Simulation summary

r²SCAN+rVV10 shifted to the HSE06 gap predicts that KAgBeCl4 in P21/m has a refractive index at 589 nm (along b) of 1.74, a refractive index at 589 nm (at 45° from c) of 1.75 and a refractive index at 589 nm (at 28° from a) of 1.77. r²SCAN gives orthorhombic SrZn₂In₅ intermetallic in Immm, #71 a field gradient Vzz (Sr) of -0.84 ×10²¹ V/m², a field gradient's asymmetry (Sr) of 0.52, a quadrupole coupling size (Sr) of 6.20 MHz, a highest NQR line (Sr) of 1.01 MHz, a field gradient Vzz (Zn) of 1.73 ×10²¹ V/m² and a field gradient's asymmetry (Zn) of 0.68. r²SCAN predicts that SrSc4Cu5 in P4/mmm has a states at the Fermi level of 0.68 per eV per atom. r²SCAN predicts that hexagonal hafnium zirconium boride Hf₂ZrB₆ in P6/mmm, #191 has a bulk modulus of 252 GPa. r²SCAN+U gives farringtonite-type MgCo₂(PO₄)₂ an electrons per atom (filled shells, Co 3d) of 7.2, a band centre from the valence band top (filled shells, Co 3d) of -2.38 eV, an electrons per atom (filled shells, P 3p) of 1.0, a band centre from the valence band top (filled shells, P 3p) of -5.83 eV, an electrons per atom (filled shells, O 2p) of 5.1 and a band centre from the valence band top (filled shells, O 2p) of -3.64 eV. r²SCAN gives MnZn7 in Fm-3m a theoretical band gap of 0.00 eV. r²SCAN gives orthorhombic HfZr₂NiCu₂In₃ in Amm2, #38 an electrons per atom (filled shells, Cu 3d) of 9.6, a band centre from the Fermi level (filled shells, Cu 3d) of -3.41 eV, an electrons per atom (filled shells, In 5s) of 1.1, a band centre from the Fermi level (filled shells, In 5s) of -6.38 eV, an electrons per atom (filled shells, In 5p) of 2.6 and a band centre from the Fermi level (filled shells, In 5p) of -2.96 eV. r²SCAN predicts that tetragonal K₂SrGeO₄ in I4̄, #82 has an energy above hull of 58 meV/atom, a cohesive energy of 4.51 eV/atom and a density of 3.39 g/cm³.